Relaxed structures from a DFT study of As on Ge's site next to interstitial H in GeO2 (P42/mnm)

They can include metastable forms, forms that only their symmetry keeps from distorting, and reference structures, such as a clean host or a free molecule. Many lattices were held, and may come from another functional. Learned potentials proposed many of the starting structures, and made any amorphous part.

A supercell with the defect (1 As, 27 Ge, 1 H and 56 O atoms), relaxed in r2SCAN:
85
Lattice="-4.4116 0 8.6103 -8.8233 -4.4116 0 4.4116 -8.8233 -2.8701" pbc="T T T"
Ge 4.397 -8.822 -2.869
O -5.277 -12.38 -1.433
Ge -2.137 -11.149 -1.409
O 0.845 -9.695 -1.432
O -0.929 -8.025 -1.407
Ge 2.172 -6.646 -1.449
O 0.873 -5.254 -1.436
O -5.324 -7.913 -1.287
O -3.292 -9.633 -1.161
H -2.579 -8.963 -1.228
O -1.258 -10.255 0.033
O -5.73 -10.199 -0.023
Ge 0.012 -8.849 0.013
O 1.34 -7.483 -0.007
O -7.51 -7.43 0.025
O -3.073 -7.429 0.005
O -5.78 -5.715 0.033
O -1.329 -5.748 -0.006
Ge -4.396 -4.426 -0.002
Ge 0.013 -4.389 -0.027
O -3.058 -3.069 0.001
O -1.357 -1.347 0.003
Ge -4.484 -8.767 0.074
O -5.271 -12.382 1.428
Ge -6.608 -11.036 1.421
O -0.857 -7.986 1.429
Ge -2.196 -6.621 1.43
O -3.542 -5.27 1.438
O 0.879 -5.267 1.381
O -7.972 -5.246 1.438
O -5.232 -3.581 1.436
O -0.861 -3.56 1.408
Ge -2.208 -2.209 1.433
O -3.56 -9.664 1.458
O -5.297 -7.955 1.496
Ge -6.636 -6.595 1.453
O -7.46 -11.915 2.849
Ge 0.015 -4.426 2.792
O -5.74 -10.203 2.855
O -1.351 -10.17 2.877
Ge -4.415 -8.846 2.897
Ge 0.003 -8.826 2.873
O -3.071 -7.494 2.863
O -7.484 -7.444 2.87
O -1.353 -5.783 2.851
O -5.756 -5.739 2.876
Ge -8.83 -4.415 2.873
Ge -4.381 -4.422 2.884
O -7.456 -3.092 2.885
O -3.063 -3.056 2.867
O -1.358 -1.34 2.863
O -7.939 -9.711 4.141
O -9.699 -7.963 4.202
Ge -6.625 -11.039 4.287
O -3.571 -9.707 4.32
O -5.28 -7.985 4.308
O -0.861 -7.982 4.299
Ge -2.244 -6.664 4.289
Ge -6.591 -6.587 4.307
O -7.968 -5.255 4.305
O -3.543 -5.274 4.296
O -5.246 -3.552 4.31
Ge -6.611 -2.203 4.316
Ge -2.209 -2.19 4.303
O -3.537 -0.856 4.32
As -8.872 -8.822 5.632
Ge -4.437 -8.846 5.748
O -3.125 -7.52 5.746
O -7.405 -7.373 5.739
O -10.153 -5.775 5.745
O -1.441 -5.85 5.71
O -5.702 -5.719 5.741
Ge -8.83 -4.405 5.735
Ge -4.382 -4.391 5.734
O -7.471 -3.063 5.74
O -3.026 -3.067 5.743
O -7.505 -11.852 5.756
O -5.792 -10.185 5.754
Ge -11.023 -6.603 7.207
Ge -6.594 -6.535 7.167
O -7.961 -5.241 7.174
O -9.685 -3.557 7.182
O -5.253 -3.533 7.166
Ge -6.618 -2.208 7.178
O -3.55 -0.849 7.181

A supercell with the defect (1 As, 27 Ge, 1 H and 56 O atoms), relaxed in HSE06:
85
Lattice="-4.4116 0 8.6103 -8.8233 -4.4116 0 4.4116 -8.8233 -2.8701" pbc="T T T"
Ge 2.171 -6.646 -1.451
O -5.273 -12.381 -1.434
Ge -2.136 -11.15 -1.408
O 0.841 -9.695 -1.431
O -0.921 -8.025 -1.408
O 0.869 -5.252 -1.437
O -5.322 -7.91 -1.279
O -3.294 -9.632 -1.151
H -2.585 -8.964 -1.207
O -1.262 -10.254 0.035
O -5.738 -10.199 -0.021
Ge 0.011 -8.848 0.013
O 1.345 -7.482 -0.008
O -7.507 -7.427 0.026
O -3.066 -7.428 0.006
O -5.785 -5.713 0.035
O -1.333 -5.748 -0.008
Ge -4.397 -4.425 -0.003
Ge 0.014 -4.388 -0.029
O -3.054 -3.067 0.001
O -1.36 -1.348 0.003
Ge -4.491 -8.767 0.075
O -5.267 -12.382 1.427
Ge -6.608 -11.037 1.421
O -0.852 -7.987 1.429
Ge -2.197 -6.621 1.428
O -3.548 -5.267 1.437
O 0.873 -5.266 1.379
O -7.977 -5.244 1.439
O -5.23 -3.579 1.436
O -0.857 -3.56 1.407
Ge -2.209 -2.207 1.433
O -3.568 -9.663 1.46
O -5.293 -7.954 1.497
Ge -6.636 -6.593 1.453
O -7.457 -11.913 2.85
O -1.358 -5.786 2.847
Ge 0.015 -4.426 2.787
O -5.747 -10.203 2.855
O -1.355 -10.171 2.877
Ge -4.416 -8.845 2.897
Ge 0.003 -8.826 2.874
O -3.067 -7.493 2.864
O -7.479 -7.44 2.868
O -5.759 -5.739 2.877
Ge -8.831 -4.415 2.872
Ge -4.38 -4.42 2.884
O -7.451 -3.091 2.886
O -3.058 -3.055 2.867
O -1.362 -1.341 2.863
O -7.945 -9.71 4.136
O -9.694 -7.964 4.198
Ge -6.625 -11.037 4.286
O -3.575 -9.707 4.32
O -5.274 -7.985 4.308
O -0.858 -7.984 4.299
Ge -2.246 -6.665 4.288
Ge -6.589 -6.585 4.307
O -7.971 -5.252 4.304
O -3.548 -5.274 4.294
O -5.239 -3.551 4.31
Ge -6.612 -2.202 4.316
Ge -2.211 -2.188 4.303
O -3.541 -0.855 4.32
As -8.867 -8.824 5.623
Ge -4.437 -8.846 5.749
Ge -0.015 -8.823 5.741
O -3.122 -7.523 5.746
O -7.397 -7.367 5.736
O -1.449 -5.854 5.706
O -10.157 -5.776 5.744
O -5.704 -5.716 5.741
Ge -8.829 -4.405 5.734
Ge -4.381 -4.391 5.732
O -7.468 -3.061 5.74
O -3.022 -3.066 5.743
O -7.5 -11.851 5.756
O -5.796 -10.186 5.754
Ge -11.02 -6.605 7.208
Ge -6.596 -6.532 7.166
O -7.966 -5.239 7.174
O -9.681 -3.557 7.181
O -5.249 -3.534 7.165
Ge -6.618 -2.208 7.177
O -3.554 -0.848 7.181

A supercell with the defect (1 As, 27 Ge, 1 H and 56 O atoms), relaxed in PBEsol:
85
Lattice="-4.4116 0 8.6103 -8.8233 -4.4116 0 4.4116 -8.8233 -2.8701" pbc="T T T"
Ge 4.396 -8.823 -2.868
O -5.276 -12.381 -1.433
Ge -2.14 -11.153 -1.413
O 0.84 -9.697 -1.432
O -0.952 -8.043 -1.405
Ge 2.17 -6.648 -1.448
O 0.869 -5.256 -1.435
O -5.313 -7.914 -1.299
O -3.283 -9.608 -1.191
H -2.527 -8.945 -1.216
O -1.262 -10.259 0.031
O -5.729 -10.199 -0.025
Ge 0.012 -8.853 0.015
O 1.337 -7.483 -0.008
O -7.502 -7.434 0.022
O -3.074 -7.426 0.006
O -5.781 -5.716 0.031
O -1.33 -5.748 -0.003
Ge -4.396 -4.426 -0.003
Ge 0.014 -4.389 -0.024
O -3.056 -3.071 -0.001
O -1.36 -1.346 0.002
Ge -4.48 -8.768 0.074
O -5.271 -12.38 1.425
Ge -6.608 -11.034 1.421
O -0.857 -7.986 1.429
Ge -2.196 -6.62 1.433
O -3.544 -5.272 1.438
O 0.877 -5.268 1.384
O -7.973 -5.249 1.437
O -5.231 -3.583 1.436
O -0.857 -3.558 1.409
Ge -2.208 -2.21 1.433
O -3.56 -9.665 1.453
O -5.294 -7.953 1.495
Ge -6.634 -6.595 1.452
O -7.458 -11.918 2.848
Ge 0.015 -4.426 2.8
O -5.737 -10.204 2.853
O -1.355 -10.168 2.876
Ge -4.415 -8.846 2.896
Ge 0.001 -8.825 2.873
O -3.069 -7.495 2.865
O -7.48 -7.444 2.87
O -1.354 -5.782 2.857
O -5.757 -5.737 2.876
Ge -8.833 -4.418 2.871
Ge -4.38 -4.422 2.885
O -7.462 -3.088 2.882
O -3.066 -3.057 2.864
O -1.366 -1.334 2.859
O -7.932 -9.708 4.151
O -9.697 -7.949 4.196
Ge -6.627 -11.037 4.285
O -3.573 -9.71 4.319
O -5.282 -7.987 4.309
O -0.86 -7.98 4.301
Ge -2.243 -6.663 4.294
Ge -6.592 -6.589 4.306
O -7.972 -5.259 4.305
O -3.544 -5.275 4.299
O -5.245 -3.552 4.311
Ge -6.612 -2.205 4.314
Ge -2.208 -2.193 4.3
O -3.541 -0.86 4.321
Ge -4.44 -8.852 5.747
As -8.862 -8.809 5.657
O -3.13 -7.521 5.749
O -7.412 -7.38 5.743
O -1.435 -5.85 5.719
O -10.156 -5.774 5.745
O -5.705 -5.723 5.741
Ge -8.833 -4.403 5.733
Ge -4.381 -4.391 5.735
O -7.47 -3.066 5.738
O -3.022 -3.07 5.744
O -7.508 -11.853 5.755
O -5.79 -10.192 5.751
Ge -11.025 -6.6 7.204
Ge -6.597 -6.529 7.17
O -7.965 -5.242 7.171
O -9.685 -3.557 7.181
O -5.251 -3.532 7.166
Ge -6.618 -2.209 7.176
O -3.555 -0.851 7.181

A supercell with the defect (1 As, 27 Ge, 1 H and 56 O atoms), relaxed in RPBE:
85
Lattice="-4.4116 0 8.6103 -8.8233 -4.4116 0 4.4116 -8.8233 -2.8701" pbc="T T T"
Ge 4.395 -8.823 -2.868
O -5.28 -12.38 -1.433
Ge -2.139 -11.157 -1.414
O 0.846 -9.697 -1.433
O -0.946 -8.035 -1.406
Ge 2.171 -6.647 -1.448
O 0.875 -5.255 -1.434
O -5.319 -7.918 -1.306
O -3.288 -9.616 -1.194
H -2.55 -8.955 -1.226
O -1.257 -10.259 0.029
O -5.722 -10.2 -0.026
Ge 0.012 -8.852 0.013
O 1.333 -7.482 -0.007
O -7.507 -7.435 0.023
O -3.082 -7.427 0.005
O -5.775 -5.717 0.031
O -1.325 -5.75 -0.002
Ge -4.393 -4.429 -0.004
Ge 0.014 -4.39 -0.023
O -3.06 -3.073 -0.001
O -1.356 -1.345 0.002
Ge -4.484 -8.765 0.074
O -5.275 -12.381 1.426
Ge -6.607 -11.034 1.421
O -0.863 -7.986 1.428
Ge -2.196 -6.622 1.433
O -3.538 -5.274 1.439
O 0.883 -5.268 1.385
O -7.968 -5.248 1.437
O -5.234 -3.585 1.435
O -0.862 -3.559 1.41
Ge -2.207 -2.211 1.433
O -3.554 -9.664 1.451
O -5.3 -7.954 1.497
Ge -6.635 -6.595 1.453
O -7.462 -11.917 2.848
Ge 0.015 -4.427 2.803
O -5.731 -10.205 2.853
O -1.351 -10.167 2.876
Ge -4.413 -8.846 2.897
Ge 0.001 -8.825 2.872
O -3.073 -7.496 2.866
O -7.487 -7.444 2.871
O -1.348 -5.783 2.857
O -5.754 -5.738 2.877
Ge -8.833 -4.418 2.871
Ge -4.38 -4.424 2.886
O -7.467 -3.088 2.882
O -3.069 -3.058 2.865
O -1.361 -1.335 2.86
O -7.927 -9.707 4.155
O -9.702 -7.951 4.202
Ge -6.626 -11.037 4.286
O -3.568 -9.711 4.32
O -5.286 -7.987 4.309
O -0.863 -7.979 4.3
Ge -2.241 -6.662 4.294
Ge -6.593 -6.591 4.307
O -7.967 -5.26 4.305
O -3.538 -5.275 4.3
O -5.25 -3.552 4.311
Ge -6.613 -2.204 4.313
Ge -2.208 -2.193 4.301
O -3.537 -0.859 4.321
Ge -4.439 -8.851 5.747
As -8.864 -8.811 5.658
O -3.131 -7.519 5.747
O -7.419 -7.384 5.743
O -10.151 -5.774 5.745
O -1.425 -5.847 5.72
O -5.7 -5.726 5.741
Ge -8.833 -4.404 5.733
Ge -4.382 -4.391 5.735
O -7.474 -3.066 5.738
O -3.028 -3.07 5.744
O -7.515 -11.85 5.755
O -5.786 -10.191 5.753
Ge -11.026 -6.599 7.203
Ge -6.595 -6.534 7.169
O -7.96 -5.244 7.171
O -9.689 -3.558 7.183
O -5.256 -3.533 7.166
Ge -6.617 -2.209 7.176
O -3.55 -0.85 7.181
